C (Fd-3m), Al on C's site next to N on C's site, charge -1, spin 1/2, about Cs symmetry, nucleus: C with 3 C at 1.49 to 1.50 Å, with the most spin by PBEsol on HSE06 geometries => isotropic ¹³C hyperfine coupling a 141 MHz, axial ¹³C hyperfine coupling b (A∥ = a + 2b) 53.6 MHz, net spin on the atom (in its Voronoi cell) 0.452 electrons
3C-carborundum (F-43m), Au incorporated on the Si sublattice, 3C polytype, charge +1, spin 1, about C1 symmetry, nucleus: C with 4 Si at 1.88 to 1.89 Å, 5.48 Å from the atom with the most spin, mean of 2 alike by PBEsol on HSE06 geometries (remark: the ground state is unsure) => isotropic ¹³C hyperfine coupling a 6.43 MHz, axial ¹³C hyperfine coupling b (A∥ = a + 2b) 2.06 MHz, net spin on the atom (in its Voronoi cell) 0.038 electrons
ordered Hf₀.₅Zr₀.₅O₂ (Pc), pair made of Sc incorporated on the Hf sublattice and C incorporated on the O sublattice, polar orthorhombic phase, Hf and Zr in alternate (001) planes, charge +2, spin 1/2, on the O site with 1 Hf and 2 Zr at a mean 2.11 Å, about C1 symmetry, nucleus: C with 2 O at 1.36 to 1.41 Å, 1 Zr at 2.22 Å, 1 Sc at 2.26 Å and 1 Hf at 2.66 Å, part of the defect and with the most spin by DD-PBE0 on HSE06 geometries => isotropic ¹³C hyperfine coupling a 62.1 MHz, axial ¹³C hyperfine coupling b (A∥ = a + 2b) 59.8 MHz, net spin on the atom (in its Voronoi cell) 0.530 electrons
baddeleyite-type hafnium dioxide, pair made of Y incorporated on the Hf sublattice and C incorporated on the O sublattice, charge +2, spin 1/2, on the O site with 3 Hf at a mean 2.08 Å, about C1 symmetry, nucleus: C with 2 O at 1.37 to 1.41 Å, 2 Hf at 2.30 to 2.52 Å and 1 Y at 2.66 Å, part of the defect and with the most spin by DD-PBE0 on HSE06 geometries => isotropic ¹³C hyperfine coupling a 80.2 MHz, axial ¹³C hyperfine coupling b (A∥ = a + 2b) 58.9 MHz, net spin on the atom (in its Voronoi cell) 0.538 electrons
alpha-aluminium oxide (R-3c), pair made of F incorporated on the O sublattice and C incorporated on the O sublattice, charge +1, spin 1, about C1 symmetry, nucleus: C with 4 Al at 1.93 to 2.10 Å, part of the defect and with the most spin by DD-PBE0 on HSE06 geometries (remark: the ground state is unsure) => isotropic ¹³C hyperfine coupling a 20.9 MHz, axial ¹³C hyperfine coupling b (A∥ = a + 2b) -34.8 MHz, net spin on the atom (in its Voronoi cell) 1.440 electrons